Task: estimate the PBEsol result for Nb2ZnN in No. 194.
Answer: volume 13.9 Å³ per atom

Task: estimate the r2SCAN result for SnSiO4 in I41/amd.
Answer: volume 10.6 Å³ per atom

Task: estimate the r2SCAN result for Mg2RhH7 in No. 225.
Answer: volume 7.2 Å³ per atom

Q: What does r2SCAN+rVV10 give for K6CaTeSe3 in P63mc?
A: The volume is 36.1 Å³ per atom.

Task: estimate the HSE06 result for CaThSbAs in R3m.
Answer: volume 30.0 Å³ per atom

Q: What does r2SCAN give for La2IO6Cl in P1?
A: The volume is 16.4 Å³ per atom.

Task: estimate the optB86b-vdW result for CsHgSb in No. 187.
Answer: volume 39.9 Å³ per atom

Task: estimate the r2SCAN result for AgZnAsO4 in I-4.
Answer: volume 15.2 Å³ per atom